First-principles data

Calculations on a neutral copper interstitial defect (Cu_i) in NbVI6 (space group P-31m) (24-atom supercell) with r2SCAN+D3(BJ)-ATM yield a maximum atom-resolved spin moment of 2.590 Bohr magnetons.

Calculations on the (010) surface plane of Cs2PbSn2Te4 (space group C2/m) (film thickness 8.8 Å) with HSE06 yield a computed band gap of 1.51 eV.

With r²SCAN, we obtain for CoPtNi3Al3 (space group Pm) a cell parameter a of 6.266 angstrom, a b of 2.774 angstrom and a lattice parameter c of 6.272 angstrom.

Calculations on a nickel-on-vanadium substitution (Ni_V) in Rb2LiVF6 (space group Fm-3m) (site fraction 1/4) with PBEsol (remark: doubtful) yield a spin polarisation of the electronic states near the Fermi level of 100 %.

Calculations on TaMo4Se10 (space group P1) with r²SCAN yield a N(E) within ~0.4 eV of EF of 0.334 states/eV per atom.

Calculations on the (111) surface plane of Ni3Sb (space group Pm-3m) (film thickness 8.5 Å) with PBEsol yield a surface energy of 1.34 J/m².

With HSE06, we obtain for Hf3GeO8 (space group P2/m) a cell parameter a of 4.720 angstrom, a b of 3.155 angstrom and a lattice parameter c of 9.471 angstrom.

Calculations on a neutral tin antisite on the platinum site (Sn_Pt) in Hf6PtSn (space group Pm-3) (32-atom supercell, elemental reference states) with MACE-MPA-0 (machine-learned potential) yield a formation energy E_f of 0.95 eV.

With vdW-DF-C09, we obtain for an antimony-on-sulfur substitution (Sb_S) (2-fold site) in NaBS2 (space group R-3c) (site fraction 1/24) a cell spin magnetic moment of 1 Bohr magnetons and a maximum atom-resolved spin moment of 0.581 Bohr magnetons.

Calculations on a neutral Pt vacancy (site 3 of 4) in Zr2MnPt9 (space group P4/mmm) (24-atom cell) with HSE06 yield a cell spin magnetic moment of 10.28 Bohr magnetons and a maximum atom-resolved spin moment of 4.456 Bohr magnetons.

Calculations on a lithium-on-palladium substitution (Li_Pd) in BaPdAg2Ga4 (space group R-3m) (site fraction 1/4) with r²SCAN yield a N(E) within ~0.4 eV of EF of 0.370 states/eV per atom.

With PET-OMat-S (machine-learned potential), we obtain for CaMnRhP2 (space group I-4m2) a formation enthalpy of -0.91 eV atom⁻¹.

With MACE-MPA-0 (machine-learned potential), we obtain for Zr3NbFe4P4 (space group Pm) a formation enthalpy of -1.02 eV atom⁻¹.

With PBEsol, we obtain for an arsenic-on-silicon substitution (As_Si) (next to 6 Mo, 3 Si and 1 Ti) in Ti2Mo4Si5 (space group C2/c) (site fraction 1/20) (remark: doubtful: it relaxed to a cell whose proportions differ from the given one's by over 8%) a substitutional energy of 0.81 eV.

With r2SCAN+D3(BJ)+SOC, we obtain for a neutral vacancy on the tin sublattice (V_Sn) in SnSi3C2Ge2 (space group C2) (32-atom supercell, elemental reference states) (remark: doubtful: it includes the strain energy of another functional's geometry) a formation energy E_f of 2.38 eV.

Calculations on an indium-on-germanium substitution (In_Ge) (site 6 of 8) in Ge4Si3 (space group Cm) (site fraction 1/24) with r²SCAN yield a computed largest gap near EF of 0.518 eV and a computed highest occupied to lowest unoccupied eigenvalue gap of 0.000 eV.